First-principles data

MgZn4Se3Te2 (space group Cm), +2% biaxial strain in the (001) plane, other dimensions held; PBEsol (remark: doubtful); orientationally averaged electronic relative permittivity ε$_r$,∞ 7.571; static refractive index n(0) averaged over directions 2.752